Computed values

r²SCAN on r²SCAN+rVV10 geometries run on Si(100)-(2×1), with one Cl on each dimer atom, surface Si atom (bonded to 3 Si, and to C of the adsorbate; 1.9 Å below the adsorbate-free surface's top heavy atom) beside reacted AlMe3 (split into C2H6AlCl (with Cl from the slab, with no bond to the surface) and CH3 (on Si)), coverage 0.85 per nm² (remark: other products may be lower) finished: initial-state Bader charge of Si (no core hole) = 0.86 e, Bader charge of Si with the core hole (hole charge included) = -0.65 e
r²SCAN on r²SCAN+rVV10 geometries run on SiO2 (amorphous, 4.1 surface OH per nm²), surface Si atom (bonded to 3 O, and to C of the adsorbate; 3.5 Å below the adsorbate-free surface's top heavy atom) beside reacted AlMe2(OiPr) (split into C4H10AlO (on O) and CH3 (on Si)), areal coverage of 0.69 per square nanometer (remark: one small patch, and a learned potential made the glass; the surface is metastable, as it has a lower form; other products may be lower) finished: initial-state Bader charge of Si (no core hole) = 3.13 e, Bader charge of Si with the core hole (hole charge included) = 3.02 e
r2SCAN run on β-Si3N4 (space group P63/m), S on N's site, charge +1, on the N site with 3 Si at 1.73 Å, atom: Si with 3 N at 1.69 to 1.70 Å and 1 S at 2.10 Å, 2.1 Å from the defect finished: ground-state partial charge on silicon from Bader analysis = 3.03 e, Si Bader charge variation ΔQ with respect to the perfect lattice = -0.05 e